DFT results

With r²SCAN, we obtain for Al3Pt in P6_3/mmc an average DOS within approximately ±0.2 eV of the Fermi level of 0.398 states/eV per atom.
With MS-B86bl, we obtain for ZnTiGa2 in P4/mmm (on the lattice of MgTiGa2) an average DOS within approximately ±0.2 eV of the Fermi level of 0.344 states/eV per atom and an average Fermi velocity of 6.250 10⁵ m/s.
With r²SCAN, we obtain for ScCo3B2 in P6/mmm (+3% uniaxial strain along [11-20], other dimensions held) an average DOS within approximately ±0.2 eV of the Fermi level of 0.524 states/eV per atom, a strain energy of 10.93 meV per atom and a stress along the uniaxial loading direction (positive for tension) of 11.23 GPa.
With LAK, we obtain for ZnIrScY in F-43m an average DOS within approximately ±0.2 eV of the Fermi level of 0.533 states/eV per atom and an average Fermi velocity of 5.812 10⁵ m/s.
Calculations on CaF2-type Ga2Pt (uniaxial strain ε = -1% along [001]) with r²SCAN yield an average DOS within approximately ±0.2 eV of the Fermi level of 0.354 states/eV per atom, an average Fermi velocity of 11.30 10⁵ m/s, a ħω_p (directional average) of 8.486 eV, a Drude plasma frequency for light polarized in the basal plane of 8.554 eV, a Drude plasma energy ħω_p along the c axis of 8.348 eV and an orientation-averaged ρλ product of 8.132 10⁻¹⁶ Ω m².
Calculations on Ru3Ti3BP2 in P-62m (in the Sc3Ru3BP2 lattice) with HSE yield an average DOS within approximately ±0.2 eV of the Fermi level of 0.561 states/eV per atom.
Calculations on Ti3WRu4 in P4/mmm with GGA-PBEsol yield an average DOS within approximately ±0.2 eV of the Fermi level of 0.579 states/eV per atom.
With GGA-PBEsol, we obtain for Au3Mo in R-3m (in the MoPd3 lattice) an average DOS within approximately ±0.2 eV of the Fermi level of 0.589 states/eV per atom and an average Fermi velocity of 5.725 10⁵ m/s.
Calculations on AlAg3 in P6_3/mmc with MS0 yield an average DOS within approximately ±0.2 eV of the Fermi level of 0.281 states/eV per atom.
Calculations on InAgPtSc in F-43m with HSE12 yield an average DOS within approximately ±0.2 eV of the Fermi level of 0.365 states/eV per atom and an average Fermi velocity of 7.658 10⁵ m/s.
With LAK, we obtain for PdAg in I4_1/amd an average DOS within approximately ±0.2 eV of the Fermi level of 0.285 states/eV per atom.
Calculations on SrMgAuSi2 in I-4m2 with GGA-PBEsol yield an average DOS within approximately ±0.2 eV of the Fermi level of 0.238 states/eV per atom, a Hill-averaged shear modulus GH of 51.46 GPa, a Young's modulus (Voigt–Reuss–Hill average) of 125.8 GPa, an elastic constant C11 of 134.6 GPa, an elastic constant C12 of 36.53 GPa and an elastic constant C13 of 47.46 GPa.